According to r²SCAN, an O atom (bonded to 2 In and 1 Ga; 2.60 Å from the defect) at an O vacancy holding one H (charge +1; as H on metal; the missing O was bonded to 2 In and 2 Ga; nearest metals In at 2.2 Å, Ga at 2.4 Å, Ga at 2.4 Å, In at 2.8 Å and Ga at 3.4 Å) in a-InGaO (In:Ga = 1:1) (remark: not checked against measurements; a learned potential made the glass; without the cell's charged background, about 0.2 eV higher per unit of positive charge; with the core hole its sign may differ) has an initial-state O 1s binding-energy shift (relative to its element's mean in the defect-free film) of -0.29 eV and an initial-state O 1s binding-energy shift (relative to the same atom without the defect) of -0.14 eV.
At the ωB97M-V/SMD//B3LYP-D4 with no outer waters level, the aqueous equilibrium [Al(H2O)6]³⁺ + P2O7⁴⁻ ⇌ [Al(HP2O7)(OH)(H2O)3]⁻ + 2 H2O (ligand, in any protonation state: pyrophosphate) (remark: this method missed its lab check; the method's mean absolute error on like measurements is 8.1 log units) shows a log10 of the binding constant at 25 °C of 46.2 and a standard Gibbs energy of reaction at 25 °C of -263.5 kJ/mol.
At the ωB97M-V//ωB97X-D3(BJ) level, the gas-phase ion-pair formation e⁻ + Hf(MeCp)2 → Hf(MeCp)⁺ + MeCp⁻ + e⁻ (remark: not checked against measurements; a ground state's spin is unsure; spin-contaminated) shows a thermochemical threshold energy at 0 K of 8.72 eV.
According to ωB97M-V//ωB97X-D3(BJ), gaseous CoH(CO)4 (name: tetracarbonylhydridocobalt) has a Co 3d share of the orbital emptied by vertical ionization of 66 %, a C 2p share of the orbital emptied by vertical ionization of 15 %, a O 2p share of the orbital emptied by vertical ionization of 11 %, a C 2s share of the orbital emptied by vertical ionization of 5 % and a root-mean-square radius of the orbital emptied by vertical ionization of 1.4 Å.
According to HSE06 ΔSCF on r²SCAN+rVV10 geometries, a C atom (bonded to 3 H and Al; one of 2 alike) of intact adsorbed AlMe3 on F-terminated amorphous Al2O3 (7.2 F nm⁻²) (surface coverage 0.90 nm⁻²) (remark: not checked against measurements; one small patch, and a learned potential made the glass; the surface is metastable, as it has a lower form; partly dissociated, with a bond stretched by over 18%; at best metastable, as a reacted form is lower; a bond of the surface opens) has a core-level C 1s binding-energy shift (relative to C bonded to 3 H and Al in gaseous AlMe3) of 0.35 eV.
At the LAK with a full core hole on r²SCAN geometries level, an O atom (neighbours Ga at 1.83 Å (which has 4 O), Zn at 1.92 Å (4 O), In at 2.17 Å (5 O), In at 2.63 Å (6 O); 2.9 Å from the defect) at an O vacancy (charge +2; the missing O was bonded to 2 In and 1 Ga; nearest metals In at 2.3 Å, Ga at 2.4 Å, In at 2.4 Å, In at 2.7 Å and Ga at 3.5 Å) in amorphous In-Ga-Zn oxide (In:Ga:Zn = 2:1:1) (remark: such values missed their lab check; a learned potential made the glass; includes a lasting rearrangement of the glass) shows a shift of the onset of the O K-edge absorption (relative to the same atom without the defect) of 0.14 eV and a shift of the centroid of the O K-edge absorption (relative to the same atom without the defect) of -0.30 eV.
At the r²SCAN+rVV10 level, P21/c Hf0.5Zr0.5O2 with 12.5% of the cations replaced by Te (fully relaxed, single Hf14Zr14Te4O64 SQS) shows an effective coordination number of Te of 4.3, a mean bond length of Te of 2.042 Å, an effective coordination number of Hf of 6.7, a mean bond length of Hf of 2.133 Å, an effective coordination number of Zr of 6.8 and a mean bond length of Zr of 2.145 Å.
According to PBE0-D3(BJ)/SMD//B3LYP-D4, the aqueous cleavage of the Si-O bond of Si(CH3)3-OSiH3 (a cluster model of a low-k organosilicate) by water (helped by acetic acid) (3 extra explicit H2O, [etchant] = 1 M, direct route, no adduct) (remark: this method missed its lab check; the change with temperature is unreliable) has a log10 of the Eyring rate per bond in s⁻¹ (80 °C, 1 mol/L of etchant) of -4.0.
According to ωB97M-V/SMD//B3LYP-D4 with 12 explicit outer waters and a learned potential's vibrations, the aqueous conversion of [BiCl2(H2O)6]⁺ (square antiprismatic, singlet) to [BiCl2(H2O)4]⁺ (pentagonal pyramidal, singlet) (balancing H2O in the liquid state) (remark: not checked against measurements; unsure by about 10 kJ/mol) has a standard Gibbs energy change at 25 °C of 25.0 kJ/mol.
At the LAK on r²SCAN geometries level, an O atom (bonded to 1 In and 2 Ga; 2.94 Å from the defect) at an O vacancy holding one H (charge -1; as H on metal; the missing O was bonded to 2 In, 1 Ga and 1 Zn; nearest metals Zn at 1.8 Å, In at 1.8 Å, Ga at 1.9 Å, In at 2.7 Å and Ga at 3.3 Å) in amorphous InGaZnO4 generated with a cooling rate of 270 K/ps (remark: such values missed their lab check; a learned potential made the glass; it may ionize in a larger cell; metals trap two of the electrons, and in HSE06 such forms are almost never as stable as charge +1; includes a lasting rearrangement of the glass) shows a quadrupole coupling C_Q of ¹⁷O of 5.62 MHz.
At the r²SCAN+rVV10//rev-vdW-DF2 level, AlI3* → AlI2* + I* on Al-precovered Al/Ni-terminated NiAl(110) (12.8 Al/nm²) (A = 0.94 nm²) (remark: the same calculation in rev-vdW-DF2 missed its lab check on clean surfaces' barriers; the clean surface's value is doubtful) shows an energy of the transition state less that on the clean surface, both relative to the gas of 0.96 eV.
According to CCSD(T)//ωB97X-D3(BJ), the fragmentation of an isolated Fe(NO)2 molecule into Fe(NO)⁻ and NO upon electron attachment (remark: not checked against measurements) has a thermochemical threshold energy at 0 K of 0.79 eV.
According to RPBE//r²SCAN+rVV10, the reaction NH3(g) → NH2* + H* (dissociative adsorption; NH2 goes to the Al adatom and H to the N rest atom) at an adatom and the nearest rest atom (bare Al and bare N) on clean AlN(000-1)-2×2 with Al adatoms (1.00 nm² cell) (remark: not checked against measurements) has an adsorption energy before reaction (negative if bound) of -1.43 eV and a reaction energy (from the separated reactants to the product) of -2.73 eV.
According to r²SCAN + a Boltzmann size-effect model, Rh2P (Fm-3m) (monocrystalline, zero surface specularity, mean over crystallographic orientations) (remark: not checked against measurements; its bulk resistivity comes from a calculation that missed its lab check) has a square-wire resistivity at 295 K (5 nm wide) of 22.1 μΩ cm, a square-wire resistivity at 295 K (10 nm wide) of 13.0 μΩ cm, a square-wire resistivity at 295 K (20 nm wide) of 8.40 μΩ cm and a square-wire resistivity at 295 K (50 nm wide) of 5.57 μΩ cm.
According to rev-vdW-DF2//r²SCAN+rVV10, the reaction Si2H5* → SiH2* + SiH3* (decomposition of an adsorbed fragment; the group's SiH3 moves to a surface Ge atom that is three or more bonds from its site, and its Si atom bonds to a surface Ge atom that is two bonds from its site) at the two atoms of one dimer (Ge-Si2H5 and Ge-H) on otherwise clean 1 ML Ge/Si(001)-(2×1) (surface supercell of 2.36 nm²) (remark: not checked against measurements) has a reaction energy (to the product, at the best site found) of -0.35 eV.
According to r²SCAN, B in an interstitial position (B_i) in Cu (Fm-3m) (108 atoms in the defect-free supercell) (remark: the lone B has another site of nearly the same energy) has a Bader charge of B of -0.25 e, a shortest B-Cu distance of 1.94 Å, a coordination number of B of 6, a relaxation volume of 10.2 Å³ and an isotropic value of the elastic dipole tensor of 10.4 eV.
According to HSE, interstitial O near the interface of amorphous Al2O3 on amorphous InGaZn4O7 (5.4 Å into the amorphous Al2O3 from interface 2, bonded to 1 O at charge +2, bonded to 4 Al at charge -2) (remark: one site in one model; a metastable level; the glass itself may hold the carrier; the defect moves or rebonds away from this site; this method missed its lab check) has a transition level above valence band of amorphous InGaZn4O7 (+1/0) of 0.86 eV, a transition level below conduction band of amorphous InGaZn4O7 (+1/0) of 1.61 eV, a transition level above valence band of amorphous Al2O3 (+1/0) of 0.66 eV and a transition level below conduction band of amorphous Al2O3 (+1/0) of 4.78 eV.
According to r²SCAN, an O atom (bonded to 2 In and 2 Zn; 3.71 Å from the defect) at an O vacancy (charge 0; the missing O was bonded to 2 In and 1 Zn; nearest metals In at 1.7 Å, Zn at 1.7 Å, In at 1.8 Å, Zn at 3.4 Å and Zn at 3.5 Å) in a-InZnO (In:Zn = 1:1) (remark: such values missed their lab check; a learned potential made the glass) has a quadrupole coupling C_Q of ¹⁷O of -2.05 MHz and a field-gradient asymmetry η of 0.26.
At the scalar-relativistic LDA level, a free pair of neutral krypton and rubidium atoms (lowest electronic state found, head-on collision, vs. center-of-mass energy) (remark: not checked against measurements) shows a distance of closest approach (at 1000 eV) of 0.626 Å and a distance of closest approach (at 3000 eV) of 0.4421 Å.
At the RPBE//rev-vdW-DF2 level, the reaction CH2NH* → CH2* + NH* on Ni-terminated δ-Ni2Si(100) (axes b < a < c) shows an activation barrier from the adsorbed reactant of 1.46 eV and an energy of the transition state relative to the gas-phase reactant of 0.66 eV.
According to scalar-relativistic r²SCAN, a free pair of neutral beryllium and potassium atoms (most stable electronic state found) has a highest occupied orbital energy (0.3 Å apart) of -3.10 eV, a highest occupied orbital energy (0.35 Å apart) of -3.06 eV, a highest occupied orbital energy (0.4 Å apart) of -3.05 eV, a highest occupied orbital energy (0.45 Å apart) of -3.09 eV, a highest occupied orbital energy (0.5 Å apart) of -3.24 eV and a highest occupied orbital energy (0.6 Å apart) of -3.89 eV.
According to r²SCAN, an O atom (bonded to 3 In; to 4 In without the defect; 3.46 Å from the defect) at interstitial H (charge -1; as a hydroxyl; nearest metals Ga at 2.6 Å, In at 2.6 Å, Ga at 2.6 Å, In at 2.7 Å and Ga at 3.1 Å) in In-Ga-Zn oxide (amorphous, 2:2:1 metal atomic ratio) (remark: not checked against measurements; a learned potential made the glass; it may ionize in a larger cell; metals trap two of the electrons, and in HSE06 such forms are almost never as stable as charge +1; without the cell's charged background, about 0.2 eV higher per unit of positive charge; with the core hole its sign may differ) has an initial-state O 1s binding-energy shift (relative to its element's mean in the defect-free film) of -0.88 eV and an initial-state O 1s binding-energy shift (relative to the same atom without the defect) of -0.83 eV.
At the r²SCAN ΔSCF on r²SCAN+rVV10 geometries level, an O atom (bonded to H and C; donating an H bond to O) of intact adsorbed acetylacetone (enol) on clean InP(110) (surface coverage 0.68 nm⁻²) (remark: its lab check passed, but had no case like this; less sure, as electrons probably drifted into a level that the hole pulls down) shows a core-level O 1s binding energy (from the vacuum level of the adsorbate-free surface, calibrated to one measured line) of 538.53 eV.
According to LAK on r²SCAN geometries, an O atom (bonded to 3 Ga and 1 Zn; 2.81 Å from the defect) at an O vacancy holding one H (charge +1; as H on metal; the missing O was bonded to 2 Ga and 1 Zn; nearest metals Ga at 1.8 Å, Zn at 1.9 Å, Zn at 2.5 Å, Ga at 3.2 Å and Zn at 3.6 Å) in a-GaZnO (Ga:Zn = 1:2) (remark: such values missed their lab check; a learned potential made the glass; includes a lasting rearrangement of the glass) has a quadrupole coupling C_Q of ¹⁷O of 1.58 MHz.